{"formula": "amorphous In14Te86", "xc": "r²SCAN+rVV10", "remark": "a learned potential made the glass", "volumetric mass density [g cm⁻³]": 5.795, "E-modulus [GPa]": 20.149, "average atomic coordination": 2.687, "avg. bond length [angstrom]": 2.866, "formation energy relative to the pure elements [eV atom⁻¹]": -0.029}
{"formula": "amorphous Al45Si36La19 oxide", "xc": "a learned potential", "volumetric mass density [g cm⁻³]": 3.410, "atomic number density ρ0 [atoms/nm³]": 72.873, "average cation coordination number": 4.697}